{"formula": "B1 InN", "xc": "optB88-vdW", "density of states within about 0.2 eV of the Fermi level [states/eV per atom]": 0.066}
{"formula": "1T-TiTe2", "sg": "P-3m1", "xc": "LDA+SOC", "density of states within about 0.2 eV of the Fermi level [states/eV per atom]": 0.532, "mean Fermi velocity [10⁵ m/s]": 3.791}